Calculated properties

Mg3P2 (space group P-3m1), (11-20) surface, 12.4 Å film; GGA-PBEsol; average nearest-neighbor distance 2.554 Å; distance between the top and bottom atomic planes of the slab 10.52 Å; minimum interatomic distance 2.499 Å
Au6Cu(11-20) surface (space group R-3m, no. 166), 4.4 Å thin film; GGA-PBEsol; work function φ 5.06 eV
ordered MoSe0.25Te1.75 (space group P3m1, no. 156), neutral Mo vacancy defect (VMo) (site 4 of 4), 36-atom supercell; rev-vdW-DF2 (remark: doubtful); net μ_spin per cell 0.346 μB; maximum local spin moment 0.033 μB
GaTe (space group R3m, no. 160); LDA (remark: doubtful: the gap is so narrow that the bands may be crossed or inverted); computed electronic band gap 0.09 eV; vs expt.: GaTe (monoclinic, C2/m): band gap = 1.7 eV
InGa4AlSb6 (space group P3m1, no. 156), Ga-site Zn (ZnGa) (site 2 of 4), 1 out of 12; GGA-PBE; computed gap between the highest occupied and lowest unoccupied levels 0.000 eV
Mg3Zn2CdTe6 (space group P31m, no. 157); TPSS (remark: doubtful: it includes the strain energy of another functional's geometry); ΔE_mix vs. P3m1 MgZnTe2 and P3m1 MgCdTe2 -3.485 meV per atom
LiSbSe2(010) surface (space group Cm, no. 8), 8.4 Å thin film; LDA; average nearest-neighbor distance 2.569 Å; distance between the top and bottom atomic planes of the slab 5.585 Å; minimum interatomic distance 2.512 Å
ordered Ge0.625Si0.375 (space group P3m1, no. 156), neutral Ge-on-Si antisite (GeSi) (site 2 of 3), 32-atom cell, Ge-rich growth conditions; GGA-PBE (remark: doubtful: it includes the strain energy of another functional's geometry); defect formation enthalpy ΔHf 0.21 eV